Relaxed structures from a DFT study of the aqueous cleavage of the Si-Si bond of SiF3-SiH2PH2 (a cluster model of phosphorus-doped silicon) by F⁻; 3 further explicit waters

They can include metastable forms and fragments. Learned potentials proposed many of the starting structures.

The reactants' complex (4 F, 10 H, 3 O, 1 P and 2 Si atoms, charge -1, singlet), relaxed in B3LYP-D4 in a continuum of water:
20
pbc="F F F"
F -1.526 0.846 -1.16
Si -1.106 1.167 0.358
F -1.199 2.785 0.436
F -2.437 0.77 1.193
Si 0.81 0.398 1.409
P 0.379 -0.703 3.351
F 1.543 0.088 -2.779
O 0.353 -2.044 -2.151
O 1.109 1.935 -1.101
O -1.156 -1.613 0.061
H 1.624 1.573 1.808
H 1.597 -0.472 0.51
H -0.747 -1.434 2.89
H -0.385 0.357 3.911
H 0.823 -1.187 -2.426
H -0.603 -1.803 -0.741
H 1.278 1.217 -1.793
H -0.201 -2.289 -2.907
H 0.722 2.674 -1.591
H -0.877 -2.263 0.722

The products' complex (4 F, 10 H, 3 O, 1 P and 2 Si atoms, charge -1, singlet), relaxed in B3LYP-D4 in a continuum of water:
20
pbc="F F F"
F 2.981 2.443 0.101
Si 1.429 1.941 -0.072
F 0.992 1.412 -1.561
F 1.971 0.341 0.279
Si -2.041 -0.2 -1.355
P -0.825 -1.68 -2.571
F 0.982 3.51 -0.51
O -0.122 -0.234 2.794
O 0.915 -2.057 0.996
O 0.374 1.959 1.189
H -3.45 -0.675 -1.373
H -1.983 1.128 -2.012
H 0.435 -1.265 -2.068
H -0.98 -2.745 -1.641
H 0.286 -2.393 0.338
H -1.598 -0.075 0.053
H 0.133 -0.995 2.22
H 1.311 -1.262 0.58
H 0.274 1.142 1.733
H -1.085 -0.295 2.878

An intermediate (4 F, 10 H, 3 O, 1 P and 2 Si atoms, charge -1, singlet), relaxed in B3LYP-D4 in a continuum of water:
20
pbc="F F F"
F -0.773 -1.738 2.408
Si -0.622 -0.741 1.117
F -2.08 -0.428 0.428
F -0.456 -2.116 0.069
Si 1.493 0.019 0.456
P 3.105 -0.92 1.773
F -0.829 0.637 2.137
O -0.803 -1.184 -2.532
O -1.429 2.833 0.35
O -0.722 1.558 -2.05
H 1.837 -0.361 -0.939
H 1.66 1.49 0.588
H 2.604 -2.247 1.664
H 2.445 -0.651 3.004
H -1.673 -1.449 -2.869
H -0.718 -1.64 -1.67
H -1.187 2.358 -0.476
H -1.265 2.184 1.057
H 0.177 1.813 -2.305
H -0.763 0.585 -2.209

An intermediate (4 F, 10 H, 3 O, 1 P and 2 Si atoms, charge -1, singlet), relaxed in B3LYP-D4 in a continuum of water:
20
pbc="F F F"
F 0.748 -2.742 1.272
Si -0.402 -1.555 0.832
F -1.457 -2.796 0.364
F -1.064 -1.465 2.387
Si 1.22 0.147 1.267
P 0.301 2.23 1.523
F -1.556 -0.418 0.205
O 0.586 0.397 -2.536
O -1.485 1.764 -1.398
O 0.296 -1.754 -1.045
H 2.248 0.349 0.2
H 2.013 -0.164 2.498
H -0.507 1.908 2.647
H 1.342 2.825 2.286
H -0.155 0.982 -2.233
H 0.398 -0.932 -1.622
H -1.624 0.983 -0.82
H -1.062 2.406 -0.8
H -0.248 -2.378 -1.554
H 0.406 0.214 -3.47

An intermediate (4 F, 10 H, 3 O, 1 P and 2 Si atoms, charge -1, singlet), relaxed in B3LYP-D4 in a continuum of water:
20
pbc="F F F"
F 0.011 1.73 2.469
Si -0.365 2.337 0.954
F -1.926 1.915 1.148
F 0.071 3.834 1.423
Si -0.59 -2.143 -1.835
P -0.875 -2.178 0.473
F -0.684 2.892 -0.593
O 0.994 0.678 -2.084
O 1.846 -0.691 1.517
O 0.775 1.268 0.281
H -1.945 -2.633 -2.325
H 0.148 -3.47 -1.92
H -1.817 -3.205 0.758
H -1.798 -1.108 0.609
H 0.525 1.3 -2.665
H 0.864 1.057 -0.795
H 1.113 -1.347 1.421
H 1.951 -0.563 2.473
H 1.229 0.532 0.84
H 0.473 -0.205 -2.148

A reactant or product on its own (3 F, 4 H, 1 P and 2 Si atoms, singlet), relaxed in B3LYP-D4 in a continuum of water:
10
pbc="F F F"
F 1.701 1.637 0.075
Si 0.155 1.403 0.437
F -0.658 2.142 -0.732
F -0.099 2.301 1.743
Si -0.391 -0.852 0.641
P 0.024 -1.942 -1.301
H 0.437 -1.407 1.738
H -1.831 -0.932 0.984
H 1.312 -1.366 -1.476
H -0.649 -0.984 -2.107
